Simulation summary

PbY2I2 (R-3m)
functional: r2SCAN+rVV10
electron effective mass: 0.40 mₑ